Simulation summary

Within r2SCAN meta-GGA, ordered K0.5Li0.5NH2SO3 (space group P2_1) is found to have a Pugh's ductility index (B/G) of 1.80, a longitudinal wave speed cL of 4.51 km s⁻¹, a transverse wave speed cT of 2.55 km s⁻¹, an average sound velocity of 2.83 km s⁻¹, a θ_Debye of 372 K and a glass limit of κ_lat of 1.0 W/(m K).
C15 ScIr2 was studied in r2SCAN meta-GGA (remark: metallic, and in good metals electrons carry most of the heat), where its Pugh's ductility index (B/G) equals 2.21, its longitudinal wave speed cL equals 5.15 km s⁻¹, its transverse wave speed cT equals 2.74 km s⁻¹, its average sound velocity equals 3.06 km s⁻¹, its θ_Debye equals 357 K and its glass limit of κ_lat equals 0.91 W/(m K).
CaMgNi3B (space group P6/mmm) was studied in r2SCAN meta-GGA (remark: metallic, and in good metals electrons carry most of the heat), where its Pugh's ductility index (B/G) equals 1.92, its longitudinal wave speed cL equals 5.89 km s⁻¹, its transverse wave speed cT equals 3.26 km s⁻¹, its average sound velocity equals 3.64 km s⁻¹, its θ_Debye equals 451 K and its glass limit of κ_lat equals 1.2 W/(m K).
Within r2SCAN+U, CoV(PO4)2 (space group P2_1/m) is found to have a Pugh's ductility index (B/G) of 1.26, a longitudinal wave speed cL of 5.95 km s⁻¹, a transverse wave speed cT of 3.69 km s⁻¹, an average sound velocity of 4.07 km s⁻¹, a θ_Debye of 538 K and a glass limit of κ_lat of 1.5 W/(m K).